DFT results

Within AM05, hexagonal U2NiCdSn2 (space group P-6m2) is found to have a net magnetic moment μ of 0.7 Bohr magnetons per atom. trigonal Zr2MoSiC4 (space group P3m1) was studied in MACE-MPA-0 (machine-learned potential), where its min. optical phonon freq. at Γ (imag. as negative) equals 61.95 cm⁻¹. Within GW (G0W0 from r2SCAN), monoclinic Cd3Pb5O8 (space group Cm) (at the lattice parameters of Sr3Pb5O8) is found to have a calculated bandgap of 2.4 eV. tetragonal TaW4V4 (space group I4/mmm) was studied in SevenNet-0 (machine-learned potential), where its formation energy per atom equals -0.2 eV per atom. tetragonal Pb6CdTe7 (space group I4/mmm) was studied in PET-OMat-S (machine-learned potential) (remark: without LO-TO splitting), where its maximum zone-center phonon frequency (no LO-TO splitting) equals 124 cm⁻¹. Within OFR2, cubic Co7Sn (space group Fm-3m) is found to have an average DOS within approximately ±0.2 eV of the Fermi level of 1.001 states/eV per atom, a spin polarization near EF of -65.13 % and a maximum site-projected spin moment of 1.783 Bohr magnetons. trigonal Ba2PbTe3 (space group P-3m1) was studied in HSE06, where its mean atomic volume equals 41 Å3/atom. monoclinic Al8PAs3Sb4 (space group C2) was studied in MACE-MPA-0 (machine-learned potential), where its formation energy per atom equals -0.3 eV per atom. Within PBE0, rock-salt YN (space group Fm-3m) (+2% uniaxial strain along [001]) is found to have a calculated bandgap of 1.7 eV. When unstrained YN (Fm-3m) is measured, the band gap is 1.5 eV. Within PET-MAD-S 1.6 (machine-learned potential), cubic La2Pd2O7 (space group Fd-3m) is found to have a mean atomic volume of 13 Å3/atom. tetragonal MgNiGa (space group I4mm) (at the lattice parameters of MgPdGa) was studied in PET-OMat-S (machine-learned potential), where its B0 equals 46 GPa. Within PBEsol, trigonal Li3PrBi2 (space group P-3m1) is found to have an average DOS within approximately ±0.2 eV of the Fermi level of 1.382 states/eV per atom, a spin polarization near EF of 94.58 % and a maximum site-projected spin moment of 2.023 Bohr magnetons. Within rSCAN, monoclinic MgZnMo2O8 (space group P2) is found to have a formation energy per atom of -2.3 eV per atom. Zr2Ta2NbCo (space group C2/m) was studied in PBEsol+DMFT, where its long-time d-shell moment in the paramagnet (maximum over sites) equals 0.163 Bohr magnetons, its highest instantaneous on-site magnetic moment of the d electrons equals 1.751 Bohr magnetons and its quasi-particle mass in units of the bare band mass equals 1.114. rhombohedral MgCN2 (space group R-3m) (-1% equibiaxial strain in (11-20)) was studied in HSE06, where its mean atomic volume equals 11 Å3/atom. Within optB88-vdW, beta-NiAs2 (+0.75% equibiaxial strain in (001)) is found to have an average DOS within approximately ±0.2 eV of the Fermi level of 0.411 states/eV per atom.